DFT results

1. α-cristobalite SiO2(101) with 4.9 single silanols per nm², reaction O-SiCl3* + H2O + pyridine → O-SiCl2(OH)* + pyridine·HCl (co-reactant's ligand exchange; following O-H* + SiCl4 → O-SiCl3* + HCl; the grafted Si is bonded to one O of the surface), 1.63 nm² cell: r2SCAN+rVV10 (remark: the saddle covers only a later part of the step) transition-state shift in the cell's outward dipole with respect to the surface before the reaction step 0.39 e Å, Hirshfeld (stockholder) charge of the reacting Si atom in the transition structure 0.46 e, Hirshfeld (stockholder) charge of the reacting Cl atom in the transition structure -0.26 e, Hirshfeld (stockholder) charge of the reacting O atom in the transition structure -0.28 e, Hirshfeld (stockholder) charge of the reacting H atom in the transition structure 0.08 e
2. slab of Ge(111) whose top-layer atoms are each capped with one H, etch step (*Ge)SiI3 + HCl(g) → *GeH + SiI3Cl(g) (HCl breaking the last Si-Ge back bond), computational cell spanning 1.25 nm² in the surface plane: r2SCAN+rVV10 difference in outward supercell dipole between the transition state and the starting surface (TS minus surface) -0.17 e Å, partial atomic charge (Hirshfeld) of the reacting Ge in the transition structure 0.09 e, partial atomic charge (Hirshfeld) of the reacting Si in the transition structure 0.19 e, partial atomic charge (Hirshfeld) of the reacting Cl in the transition structure -0.21 e, partial atomic charge (Hirshfeld) of the reacting H in the transition structure -0.04 e, outward surface dipole change per cell from before to after the step, with any gas-phase product removed 0.15 e Å